Calculations on the reaction Mo(CH2CHCH2)Cp(CO)2* → Mo(CH2CHCH2)Cp(CO)* + CO* on Mo(110) with r²SCAN+rVV10//rev-vdW-DF2 (remark: the same calculation in rev-vdW-DF2 missed its lab check; it probably has a faster way to split) yield an activation barrier from the adsorbed reactant of 0.42 eV and an energy of the transition state relative to the gas-phase reactant of -5.32 eV.

With r²SCAN+rVV10//rev-vdW-DF2, we obtain for the ring opening of adsorbed cyclo[CCHCHCHCH] to adsorbed CHCHCHCCH on the Si-terminated (011) surface of IrSi (lattice parameters b < a < c) (remark: the same calculation in rev-vdW-DF2 missed its lab check; the barrier may be too low, as DFT didn't follow the whole path) an activation barrier from the adsorbed reactant of 1.10 eV.

Calculations on the decomposition of surface-bound CH3CH(CH3)OH to surface-bound CH3CH(CH3)O and H on Rh(111) with 9.9 coadsorbed CO per nm² (in-plane cell area 1.01 nm²) with r²SCAN+rVV10//rev-vdW-DF2 (remark: the same calculation in rev-vdW-DF2 missed its lab check on clean surfaces' barriers; the slab's lower magnetic state isn't used) yield an activation barrier from the adsorbed reactant of 1.45 eV, an energy of the transition state relative to the gas-phase reactant of 0.42 eV and an energy of the transition state less that on the clean surface, both relative to the gas of 0.61 eV.

With r²SCAN+rVV10//rev-vdW-DF2, we obtain for the conversion of adsorbed Hf(NH2)I4 to adsorbed Hf(HI)(NH)I3 on the Hf/N-terminated HfN(100) surface (remark: the same calculation in rev-vdW-DF2 missed its lab check; the program warned about an electronic state) an activation barrier from the adsorbed reactant of 1.71 eV.

Calculations on Al(CH3)BrCl(a) → Al(CH3)Br(a) + Cl(a) on the Al-terminated (110) face of Al3Ti with rev-vdW-DF2 (remark: this method missed its lab check) yield an activation barrier from the adsorbed reactant of 0.22 eV and an energy of the transition state relative to the gas-phase reactant of -1.60 eV.

Calculations on the bond-breaking step that turns adsorbed CH3NC into adsorbed CH2NC plus hydrogen adatom on Co/Si-terminated CoSi(100) with optB88-vdW//rev-vdW-DF2 (remark: the same calculation in rev-vdW-DF2 missed its lab check) yield an activation barrier from the adsorbed reactant of 1.14 eV.

With RPBE//rev-vdW-DF2, we obtain for CH2C(O)CHC(C)O* dissociation into CC(O)CHCO* and CH2* on Co(0001) an activation barrier from the adsorbed reactant of 1.00 eV.

Calculations on the reaction Ru(EtCp)(dmpd)* → Ru(dmpd)* + (EtCp)* on Ru(0001) (dmpd: 2,4-dimethylpentadienyl) with optB88-vdW//rev-vdW-DF2 (remark: the same calculation in rev-vdW-DF2 missed its lab check; an adsorbed state has a lower form, perhaps behind a barrier; a lower path, on which other bonds change too, may exist; DFT didn't follow the whole path; the saddle is mainly another motion than the bond's breaking) yield an activation barrier from the adsorbed reactant of 0.98 eV.